Computed values

Crystal & Symmetry & Case & Theory & Remark & Static dielectric constant & experiment \\
\hline
NaTaAs$_{2}$ & I$\bar{4}$2d, #122 & - & DFT-PBEsol & doubtful & 21 & - \\
LiNbO3-type magnesium titanate & R3c, #161 & +1% biaxial strain in the (10-10) plane & DFT-PBEsol & - & 23 & unstrained MgTiO3 (R-3): static permittivity = 17 (ceramic, at 5 GHz) \\